gaseous Ru(MeCp)H (name: hydrido(methylcyclopentadienyl)ruthenium) was studied in r2SCAN-D4//ωB97X-D3(BJ) (remark: not checked against measurements; a ground state's spin is unsure), where its adiabatic electron affinity equals 0.57 eV and its first VDE of the corresponding monoanion equals 0.80 eV. gaseous Fe(C4H6) (name: (butadiene)iron) was studied in ωB97M-V//ωB97X-D3(BJ) (remark: not checked against measurements; a ground state's spin is unsure; spin-contaminated), where its adiabatic electron affinity equals 0.61 eV and its first VDE of the corresponding monoanion equals 0.65 eV. gaseous TaF3(NCO) (name: trifluoro(isocyanato)tantalum) was studied in ωB97M-V//ωB97X-D3(BJ) (remark: not checked against measurements), where its adiabatic electron affinity equals 2.01 eV. gaseous Rh(CO)(NO) (name: carbonyl(nitrosyl)rhodium) was studied in B2GP-PLYP-D3(BJ)//ωB97X-D3(BJ) (remark: not checked against measurements; the double hybrid and the other functionals disagree), where its adiabatic electron affinity equals 0.42 eV.